DFT results

TiPd$_2$Ag$_4$ [C2/m], -1% uniaxial strain parallel to [010] / DFT (r2SCAN) / N(E) within ~0.2 eV of E$_F$ 0.440 states/eV per atom
Cs$_2$IrF$_6$ [Fm$\bar{3}$m], +3% biaxial strain parallel to (111) / TM / N(E) within ~0.2 eV of E$_F$ 0.842 states/eV per atom / spin polarisation in the vicinity of the Fermi level -98.37 % / highest spin moment of any atom 0.715 μB
Cr2Hf2C3 [C2/m] / DFT (PBEsol) / N(E) within ~0.2 eV of E$_F$ 0.610 states/eV per atom
TiTaCo4Pt2 [Pmm2] / DFT (LDA) / N(E) within ~0.2 eV of E$_F$ 0.942 states/eV per atom / highest spin moment of any atom 0.000 μB